{"compound": "rhombohedral Cd4SSe2Te", "space_group": "R3m, rhombohedral", "method": "r²SCAN", "remark": "doubtful: the result may have an error that comes from the set-up or the analysis", "average Cd-site bond length (first coordination sphere) [angstrom]": 2.848}